PBE+U gives orthorhombic Li3Ho2GdPb3 (Imm2) a lattice constant a of 4.801 Å, a lattice constant b of 21.80 Å and a lattice constant c of 8.331 Å.
r2SCAN meta-GGA predicts that In3Al3N4As2 (P3m1) (+0.75% biaxial strain in the (0001) plane) has a lattice constant a of 3.648 Å, a lattice constant c of 17.65 Å, a density of 5.153 g/cm³, a mean distance to the nearest neighbour of 2.116 Å, a shortest distance from As to its first shell of neighbours of 2.343 Å and a longest distance from As to its first shell of neighbours of 2.643 Å.
DFT (PBEsol) gives rhombohedral ordered Na0.5Li0.5NbO3 (R3) (at 4 GPa) a lattice constant a of 5.273 Å, a lattice constant c of 13.66 Å, a density of 4.722 g/cm³, a mean distance to the nearest neighbour of 1.946 Å, a shortest distance from Li to its first shell of neighbours of 2.135 Å and a change in volume of -3.320 %.
DFT (PBEsol) gives BaSrSi4 (P2/m) (+1.5% biaxial strain in the (010) plane) a lattice constant a of 5.206 Å, a lattice constant b of 3.976 Å, a lattice constant c of 7.049 Å, a density of 3.838 g/cm³, a mean distance to the nearest neighbour of 2.683 Å and a shortest distance from Ba to its first shell of neighbours of 3.241 Å.
DFT (PBE) gives orthorhombic CoNiAl2 (Imm2) a lattice constant a of 4.058 Å, a lattice constant b of 5.773 Å, a lattice constant c of 12.19 Å, a density of 5.987 g/cm³ and a mean distance to the nearest neighbour of 2.477 Å.
DFT (PBE) predicts that orthorhombic Tm2V5Rh3 (Ibam) has a lattice constant a of 10.01 Å, a lattice constant b of 11.94 Å and a lattice constant c of 5.883 Å.
DFT (PBEsol) gives rhombohedral LiBiPb2O6 (R3) (-0.5% biaxial strain in the (0001) plane) a lattice constant a of 5.732 Å, a lattice constant c of 14.64 Å, a density of 8.684 g/cm³, a mean distance to the nearest neighbour of 2.172 Å, a shortest distance from O to its first shell of neighbours of 2.139 Å and a longest distance from O to its first shell of neighbours of 2.365 Å.
DFT (PBEsol) gives Ga3PAs2 (P3m1) a lattice constant a of 3.949 Å, a lattice constant c of 9.672 Å, a density of 4.957 g/cm³ and a mean distance to the nearest neighbour of 2.400 Å.
DFT (PBEsol) predicts that rhombohedral ZrNbCN (R3m) has a lattice constant a of 3.185 Å, a lattice constant c of 15.67 Å, a density of 7.604 g/cm³, a mean distance to the nearest neighbour of 2.233 Å, a shortest distance from Nb to its first shell of neighbours of 2.204 Å and a longest distance from Nb to its first shell of neighbours of 2.253 Å.
DFT-LDA predicts that hexagonal Au2AgSn (P-6m2) has a lattice constant a of 4.164 Å, a lattice constant c of 5.478 Å, a density of 12.52 g/cm³, a mean distance to the nearest neighbour of 2.733 Å, a shortest distance from Sn to its first shell of neighbours of 2.777 Å and a longest distance from Sn to its first shell of neighbours of 2.777 Å.
DFT (PBEsol) predicts that InAlPBi (R3m) (-4.5% biaxial strain in the (0001) plane) has a lattice constant a of 4.128 Å, a lattice constant c of 21.70 Å, a density of 5.939 g/cm³, a mean distance to the nearest neighbour of 2.470 Å, a shortest distance from P to its first shell of neighbours of 2.352 Å and a longest distance from P to its first shell of neighbours of 2.538 Å.
PBE+D3(BJ) gives trigonal Zn2NCl (P3m1) (+2% biaxial strain in the (0001) plane) a lattice constant a of 3.513 Å, a lattice constant c of 6.398 Å, a density of 4.377 g/cm³, a mean distance to the nearest neighbour of 2.068 Å, a shortest distance from N to its first shell of neighbours of 1.885 Å and a longest distance from N to its first shell of neighbours of 2.043 Å.
PBE+U predicts that cubic Ba2VPtO6 (Fm-3m) has a lattice constant a of 8.091 Å.
DFT (PBEsol) predicts that monoclinic CoNi3GeSi3 (Pm) (at 3 GPa) has a lattice constant a of 5.175 Å, a lattice constant b of 3.238 Å, a lattice constant c of 5.653 Å, a density of 6.870 g/cm³, a mean distance to the nearest neighbour of 2.263 Å and a shortest distance from Ge to its first shell of neighbours of 2.301 Å.
DFT (PBE) predicts that rhombohedral KBiO2 (R-3m) has a lattice constant a of 3.627 Å, a lattice constant c of 18.98 Å, a density of 6.455 g/cm³ and a mean distance to the nearest neighbour of 2.546 Å.
DFT (PBE) predicts that rhombohedral Zr3Mo3Bi2 (R32) has a lattice constant a of 7.661 Å, a lattice constant c of 9.408 Å, a density of 10.20 g/cm³, a mean distance to the nearest neighbour of 2.786 Å, a shortest distance from Bi to its first shell of neighbours of 3.010 Å and a longest distance from Bi to its first shell of neighbours of 3.051 Å.